LAK on r2SCAN geometries run on melt-quenched amorphous InGaZnO₄ (quench rate 3 K/ps), O atom (bonded to 2 In and 1 Ga; 2.82 Å from the defect) at an O vacancy holding one H (charge -1; as H on metal; the missing O was bonded to 1 Ga and 2 Zn; nearest metals Ga at 1.8 Å, Zn at 2.0 Å, Zn at 2.7 Å, Ga at 3.0 Å and Ga at 3.3 Å) (remark: such values missed their lab check; a learned potential made the glass; metals trap two of the electrons, and in HSE06 such forms are almost never as stable as charge +1; includes a lasting rearrangement of the glass) finished: ¹⁷O QCC (C_Q) = 5.13 MHz